Computed values

- F atom transfer from adsorbed SiCl2F to the Si-terminated C54-TiSi2(111) surface, leaving SiCl2*: rev-vdW-DF2 (remark: this method missed its lab check) reaction barrier measured from the adsorbed reactant 0.44 eV
- SiH3OC(CH3)(CHC(CH3)(O))* → acac* + SiH3* on the Si-terminated PtSi(011) surface (b < a < c), acac: acetylacetonate: RPBE//rev-vdW-DF2 (remark: a lower, chelated state may have been missed; the saddle is mainly another motion than the bond's breaking) reaction barrier measured from the adsorbed reactant 0.93 eV
- CH2CC* → CHCC* + H* on the Si-terminated tetragonal MoSi2(112) surface: RPBE//rev-vdW-DF2 reaction barrier measured from the adsorbed reactant 1.00 eV
- conversion of the SiHOC(CH3)(CHC(CH3)(O)) adsorbate to acetylacetonate and SiH adspecies at the Si-terminated (011) surface of the MnP-type phase of RhSi (unit cell with b < a < c), acac: acetylacetonate: RPBE//rev-vdW-DF2 reaction barrier measured from the adsorbed reactant 1.24 eV